| compound | symmetry | case | theory | remark | added thermal resistivity at 300 K [m K/kW] |
|---|---|---|---|---|---|
| β-Si3N4 | P63/m | Pb_{Si}, neutral, 1e20 defects/cm³, averaged over directions | PBEsol (partly with r2SCAN force constants) + T-matrix and Boltzmann transport | the same calculation in r2SCAN missed its lab check; this method makes the pure crystal's conductivity far too high | 16 |